DFT results

With MEAM (force field), we obtain for MnCo (space group Pm-3m) (+3% biaxial strain in the (111) plane) a cell volume per atom of 12 A^3/atom.